Computed values

ZrO2 (Pca21), interstitial Cu; DFT-r2SCAN (remark: this charge state isn't settled); d$_{NN}$(Cu–O) at q = -2 2.02 Å; d$_{NN}$(Cu–O) at q = -3 2.01 Å